{"compound": "HfPt5Al", "space_group": "P4/mmm, No. 123", "method": "r²SCAN", "net moment [μB per atom]": 0.00}
{"compound": "half-Heusler ScAuSn", "method": "r²SCAN", "net moment [μB per atom]": 0.00}
{"compound": "Ca3YbS4", "space_group": "Pmmm, No. 47", "method": "r²SCAN", "net moment [μB per atom]": 0.00}
{"compound": "GaVO3(OH)2", "space_group": "P-1, No. 2", "method": "r²SCAN+rVV10", "net moment [μB per atom]": 0.00}
{"compound": "CoPt2Zn", "space_group": "P4/mmm", "method": "r²SCAN", "net moment [μB per atom]": 0.00}
{"compound": "Ir2InGa", "space_group": "P4/mmm, No. 123", "method": "r²SCAN", "net moment [μB per atom]": 0.00}
{"compound": "HfNb2Te9", "space_group": "P21/m, No. 11", "method": "r²SCAN+rVV10", "net moment [μB per atom]": 0.00}
{"compound": "Hf7N7Te3", "space_group": "P-3, No. 147", "method": "r²SCAN", "net moment [μB per atom]": 0.00}
{"compound": "Zr12Sn2RuO28(PO4)", "space_group": "I-42m, No. 121", "method": "r²SCAN", "net moment [μB per atom]": 0.00}
{"compound": "Mg10Ni5Sc4O21", "space_group": "C2/m", "method": "HSE06", "remark": "the magnetic order is undecided", "net moment [μB per atom]": 0.05}
{"compound": "Sc15Hf11N27", "space_group": "P3m1, No. 156", "method": "r²SCAN+rVV10", "net moment [μB per atom]": 0.00}
{"compound": "Hf12Co15Al32", "space_group": "P4/mmm, No. 123", "method": "r²SCAN", "net moment [μB per atom]": 0.10}
{"compound": "LiTcO4", "space_group": "F-43m", "method": "r²SCAN", "net moment [μB per atom]": 0.00}
{"compound": "Ba6In2Al10O23(O2)", "space_group": "C2", "method": "r²SCAN", "net moment [μB per atom]": 0.00}
{"compound": "ScNb3C3", "space_group": "I4132, No. 214", "method": "r²SCAN", "net moment [μB per atom]": 0.00}
{"compound": "ScNiPd4Pt8", "space_group": "P-1, No. 2", "method": "r²SCAN", "net moment [μB per atom]": 0.20}
{"compound": "MgCrN2", "space_group": "C2/c, No. 15", "method": "r²SCAN", "net moment [μB per atom]": 0.50}
{"compound": "Ba2IrO4", "space_group": "C2, No. 5", "method": "r²SCAN", "net moment [μB per atom]": 0.00}
{"compound": "HfPt6Ag", "space_group": "P4/mmm, No. 123", "method": "r²SCAN", "net moment [μB per atom]": 0.00}
{"compound": "Pb6Y2HfSn2Te13", "space_group": "P-1, No. 2", "method": "r²SCAN+rVV10", "net moment [μB per atom]": 0.00}
{"compound": "MgZr", "space_group": "P4/nmm, No. 129", "method": "r²SCAN", "net moment [μB per atom]": 0.00}
{"compound": "ScAlHf3MoN6", "space_group": "C2", "method": "r²SCAN", "net moment [μB per atom]": 0.00}
{"compound": "Sr3Sn5", "space_group": "Cmcm, No. 63", "method": "r²SCAN", "net moment [μB per atom]": 0.00}
{"compound": "Mg26SiTe27", "space_group": "R3m, No. 160", "method": "r²SCAN", "net moment [μB per atom]": 0.00}